Calculations on the gas-phase dissociative ionization e⁻ + GaMe(OH)2 → Ga(OH)2⁺ + CH3 + 2 e⁻ with ωB97M-V//ωB97X-D3(BJ) (remark: not checked against measurements) yield a thermochemical threshold energy at 0 K of 11.02 eV.

With r2SCAN-D4//ωB97X-D3(BJ), we obtain for the gas-phase dissociative ionization e⁻ + WSCl2 → WCl2⁺ + S + 2 e⁻ (remark: not checked against measurements; a ground state's spin is unsure) a thermochemical threshold energy at 0 K of 13.65 eV.

With PBE0-D3(BJ)//ωB97X-D3(BJ), we obtain for the gas-phase dissociative ionization e⁻ + SiCpCl → SiCp + Cl⁺ + 2 e⁻ (remark: not checked against measurements) a thermochemical threshold energy at 0 K of 17.43 eV.

Calculations on the gas-phase electron-impact dissociative ionization e + GeCl(OH)2 → GeCl(OH)⁺ + OH + 2e with ωB97M-V//ωB97X-D3(BJ) (remark: not checked against measurements) yield a thermochemical threshold energy at 0 K of 12.01 eV.